With r2SCAN, we obtain for the (11-20) face of Sr6Pt2Au in P-31m, no. 162 (film thickness 11.1 Å) a surface formation energy of 0.62 J m⁻².

With HISS+SOC, we obtain for the (001) face of IrIn2O6 in Pnnm, no. 58 (film thickness 13.1 Å) (remark: doubtful: it includes the strain energy of another functional's geometry) a surface formation energy of 1.70 J m⁻².

With r2SCAN, we obtain for the (100) surface of PdFeOTe in P4/nmm (5.8 Å film) (remark: doubtful: it includes the strain energy of another functional's geometry) a surface formation energy of 0.71 J m⁻².

With r2SCAN+D3(BJ)-ATM, we obtain for the (010) face of Cd5ZnO6 in C2/m, no. 12 (film thickness 9.8 Å) a surface formation energy of 1.52 J m⁻².

With PET-OMat-S (machine-learned potential), we obtain for the (11-20) face of Ti4AuC2As in P-6m2, no. 187 (film thickness 7.7 Å) a surface formation energy of 1.94 J m⁻².

Calculations on the (001) surface of RhBi2 in P21/c (9.3 Å film) with HSE06 (remark: doubtful: it includes the strain energy of another functional's geometry) yield a surface formation energy of 0.78 J m⁻².

With PBEsol, we obtain for the (001) face of CrGe2 in Pnma, no. 62 (film thickness 8.2 Å) a surface formation energy of 2.08 J m⁻².

With PBEsol, we obtain for the (010) face of La6AgIn5 in Cmmm, no. 65 (film thickness 8.2 Å) a surface formation energy of 0.86 J m⁻².

With r2SCAN, we obtain for the (100) face of orthorhombic LuFeO3 (film thickness 8.3 Å) a surface formation energy of 1.36 J m⁻².

Calculations on the (001) face of PtCu in I4_1/amd, no. 141 (film thickness 15.2 Å) with HSE06 (remark: doubtful: it includes the strain energy of another functional's geometry) yield a surface formation energy of 1.87 J m⁻².

With r2SCAN+SOC, we obtain for the (110) surface of BaSnNb2O8 in C2/m (10.0 Å film) (remark: doubtful: it includes the strain energy of another functional's geometry) a surface formation energy of 0.77 J m⁻².

With HISS, we obtain for the (100) face of Y3Pd2 in P4/mbm, no. 127 (film thickness 7.7 Å) (remark: doubtful: it includes the strain energy of another functional's geometry) a surface formation energy of 1.19 J m⁻².

With r2SCAN, we obtain for the (101) face of Sc2BiO2 in I4/mmm, no. 139 (film thickness 10.5 Å) a surface formation energy of 0.96 J m⁻².

With HSE06, we obtain for the (101) surface of HfTaC2 in P4/nmm (9.0 Å film) (remark: doubtful: it includes the strain energy of another functional's geometry) a surface formation energy of 3.99 J m⁻².

With PET-MAD-S 1.6 (machine-learned potential), we obtain for the (100) face of AgPSe in Pnma, no. 62 (film thickness 12.3 Å) a surface formation energy of 0.15 J m⁻².

With rMS-RPBEl, we obtain for the (101) surface of Zr2BiO2 in I4/mmm (7.1 Å film) (remark: doubtful: it includes the strain energy of another functional's geometry) a surface formation energy of 0.94 J m⁻².

With PBEsol, we obtain for the (001) face of BeTl2GeTe4 in I-42m, no. 121 (film thickness 16.4 Å) a surface formation energy of 0.56 J m⁻².

With r2SCAN, we obtain for the (100) face of NaMg2AlSe4 in I-42m, no. 121 (film thickness 6.3 Å) a surface formation energy of 0.63 J m⁻².

With optB88-vdW, we obtain for the (110) face of Ta8V in I4/mmm, no. 139 (film thickness 13.8 Å) (remark: doubtful: it includes the strain energy of another functional's geometry) a surface formation energy of 2.49 J m⁻².

With PET-OMat-S (machine-learned potential), we obtain for the (110) face of FeCo4Al3 in P4/mmm, no. 123 (film thickness 8.0 Å) a surface formation energy of 2.15 J m⁻².

Calculations on the (010) surface of Pt4Pd3 in Immm (7.8 Å film) with HISS (remark: doubtful: it includes the strain energy of another functional's geometry) yield a surface formation energy of 1.79 J m⁻².

With HSE06, we obtain for the (010) face of In3Al2P3Sb2 in Cm, no. 8 (film thickness 8.4 Å) a surface formation energy of 0.57 J m⁻².

With r2SCAN, we obtain for the (001) face of Fe4Pd4Ni in I4/mmm, no. 139 (film thickness 7.2 Å) a surface formation energy of 1.96 J m⁻².

With MACE-MPA-0 (machine-learned potential), we obtain for the (110) face of Ni3ZnAl2 in P4/mmm, no. 123 (film thickness 4.1 Å) a surface formation energy of 1.57 J m⁻².